{"formula": "cubic Pt5AgSe8", "sg": "No. 216", "case": "(311) facet", "xc": "r²SCAN", "surface energy γ [J/m²]": 0.62}
{"formula": "hexagonal Ru3Ta", "sg": "No. 187", "case": "(0001) facet", "xc": "r²SCAN", "surface energy γ [J/m²]": 2.56}
{"formula": "orthorhombic SnAg2BaTe4", "sg": "No. 23", "case": "(031) facet", "xc": "r²SCAN", "surface energy γ [J/m²]": 0.29}
{"formula": "cubic BAs", "sg": "F-43m", "case": "(311) surface", "xc": "r²SCAN", "remark": "may be polar", "surface energy γ [J/m²]": 1.94}
{"formula": "triclinic Ir7HfN16", "sg": "No. 1", "case": "(11-1) facet", "xc": "r²SCAN", "surface energy γ [J/m²]": 1.47}
{"formula": "ThFe5", "sg": "P6/mmm", "case": "(21-31) surface", "xc": "r²SCAN", "surface energy γ [J/m²]": 2.06}
{"formula": "triclinic PtNi7Si8", "sg": "No. 2", "case": "(100) facet, treated as non-magnetic", "xc": "r²SCAN", "surface energy γ [J/m²]": 1.83}
{"formula": "tetragonal AuPd3Ca2Si4", "sg": "No. 115", "case": "(102) facet", "xc": "r²SCAN", "surface energy γ [J/m²]": 1.11}
{"formula": "tetragonal Pt3LaAs", "sg": "No. 129", "case": "(201) facet", "xc": "r²SCAN+rVV10", "surface energy γ [J/m²]": 1.20}
{"formula": "rhombohedral CO2", "sg": "No. 167", "case": "(02-21) facet", "xc": "r²SCAN+rVV10", "surface energy γ [J/m²]": 0.14}
{"formula": "orthorhombic Co5Fe2Si", "sg": "No. 55", "case": "(031) facet", "xc": "r²SCAN", "surface energy γ [J/m²]": 2.44}
{"formula": "monoclinic MoVO2", "sg": "No. 7", "case": "(11-1) facet", "xc": "r²SCAN+U+rVV10", "surface energy γ [J/m²]": 1.27}
{"formula": "monoclinic Ag3KTe2", "sg": "No. 12", "case": "(001) facet", "xc": "r²SCAN+rVV10", "surface energy γ [J/m²]": 0.31}
{"formula": "KNaLaNbO5", "sg": "P4/nmm", "case": "(112) surface", "xc": "r²SCAN", "surface energy γ [J/m²]": 0.69}
{"formula": "orthorhombic Zn2BaSb2", "sg": "No. 62", "case": "(100) facet", "xc": "r²SCAN+rVV10", "surface energy γ [J/m²]": 0.72}
{"formula": "langasite-type SnGa5La3O14", "case": "(10-10) facet", "xc": "r²SCAN", "surface energy γ [J/m²]": 1.32}